1. tetragonal ZnPd3In2 (P4/mmm, no. 123): HSE06 mean density of states in a window of roughly ±0.2 eV centred on EF 0.289 states/eV per atom
2. trigonal TiSeTe (P3m1, no. 156), in the unit cell of MnSeTe: mBEEF mean density of states in a window of roughly ±0.2 eV centred on EF 0.373 states/eV per atom, mean Fermi speed 2.574 10⁵ m/s
3. BaIr2Cu (R3m): vdW-DF-C09 mean density of states in a window of roughly ±0.2 eV centred on EF 1.068 states/eV per atom, mean Fermi speed 2.432 10⁵ m/s
4. Ni4ZnCuAl2 (Cmmm): r2SCAN mean density of states in a window of roughly ±0.2 eV centred on EF 0.354 states/eV per atom, G_VRH 79.29 GPa, Hill-averaged Young's modulus 207.4 GPa, polycrystalline Poisson's ratio ν (Hill average) 0.308, polycrystalline longitudinal sound velocity 6.143 km s⁻¹, isotropic aggregate VS 3.236 km s⁻¹
5. trigonal TaWTiC3 (P3m1, no. 156): optB88-vdW mean density of states in a window of roughly ±0.2 eV centred on EF 0.381 states/eV per atom
6. rhombohedral SnLa2N (R-3m, no. 166), in the unit cell of Y2SnN: PBEsol mean density of states in a window of roughly ±0.2 eV centred on EF 0.647 states/eV per atom, mean Fermi speed 4.082 10⁵ m/s, Drude plasma energy ħω_p averaged over directions 4.173 eV, Drude plasma frequency for light polarized in the basal plane 4.553 eV, (ρλ)_avg over directions 13.04 10⁻¹⁶ Ω m², bulk resistivity × MFP, basal plane 11.46 10⁻¹⁶ Ω m²
7. tetragonal GeTe3 (P4/mmm, no. 123): r2SCAN+SOC (remark: doubtful) mean density of states in a window of roughly ±0.2 eV centred on EF 0.396 states/eV per atom
8. cubic Pt4ZrMg3 (Im-3m, no. 229): HSE06 mean density of states in a window of roughly ±0.2 eV centred on EF 0.480 states/eV per atom